DFT results

crystal, space group, system, theory, remark, result
AuCu3, "P63/mmc, hexagonal", "manganese on the copper site, 1-in-18 replacement", r2SCAN meta-GGA, -, substitution energy -0.29 eV
Na3AgAl2B2S8, C2, -, HSE06 hybrid DFT, -, median optical transition energy E_med 7.619 eV
Se3TaTeW, "P3m1, trigonal", "neutral tellurium-on-tungsten antisite (next to 6 Se), simulation box of 36 atoms", HSE06 hybrid DFT, "doubtful: the cells may differ in a second way, such as a distortion that only some of them made, so their differences needn't come from the stated change", "near-Fermi-level density of states (DOS, window half-width ≈ 0.4 eV) 0.297 states/eV per atom"
Ti5Ta, P-62m, -, r2SCAN-L, doubtful: it includes the strain energy of another functional's geometry, formation energy from the elements 0.06 eV per atom
K2CaSn2S4, C2/m, "(010) surface, 4.0 Å film", N12-SX, -, VBM depth below vacuum 4.87 eV
AsSn2Te, "R3m, rhombohedral", "(11-20) surface, d_slab = 8.2 Å", r2SCAN meta-GGA, -, surface formation energy 0.35 J/m2
Al3In2N6Sc, "Cm, monoclinic", "mercury on the aluminum site (site 2 of 3), 1-in-9 replacement", DFT (PBEsol), -, substitution energy 6.42 eV
GeKS5Ta, "P-1, triclinic", "hafnium on the tantalum site, 1-in-6 replacement", HSE06 hybrid DFT, -, calculated largest gap near E_F 1.845 eV; calculated highest occupied to lowest unoccupied eigenvalue gap 0.000 eV
LaRu, "P63/mmc, hexagonal", "(11-20) surface, d_slab = 9.7 Å", DFT (PBEsol), -, calculated band gap E_g 0.00 eV
FeGaMnMo, "F-43m, cubic", -, HSE06 hybrid DFT, -, "near-Fermi-level density of states (DOS, window half-width ≈ 0.2 eV) 0.053 states/eV per atom"
Ge2NbSb2V, "P4mm, tetragonal", "zirconium on the niobium site, 1-in-4 replacement", r2SCAN+SOC, -, substitution energy -0.68 eV
MoNb2Ru, "P4/mmm, tetragonal", "neutral molybdenum-on-ruthenium antisite, pure-element reservoirs, 32-atom supercell", r2SCAN+SOC, doubtful: it includes the strain energy of another functional's geometry, ΔE_f 0.34 eV
ordered Sn0.8Ge0.2Te, "I4, tetragonal", "(100) surface, d_slab = 14.7 Å", HSE06 hybrid DFT, -, calculated band gap E_g 0.90 eV
BrCs2HfI5, "I4mm, tetragonal", "tellurium on the bromine site, 1-in-4 replacement", r2SCANh, -, calculated largest gap near E_F 1.543 eV; calculated highest occupied to lowest unoccupied eigenvalue gap 0.969 eV; total magnetization of the cell 1 Bohr magnetons; largest atomic spin magnetic moment 0.548 Bohr magnetons
HfTe3, "P21/m, monoclinic", "sulfur on the tellurium site (site 1 of 3), 1-in-24 replacement", HSE06+D3(BJ), -, "near-Fermi-level density of states (DOS, window half-width ≈ 0.4 eV) 0.200 states/eV per atom"
Pb6S7Sn, "Immm, orthorhombic", -, r2SCAN meta-GGA, -, unit-cell edge length a 4.208 Å; b 5.955 Å; unit-cell parameter c 29.47 Å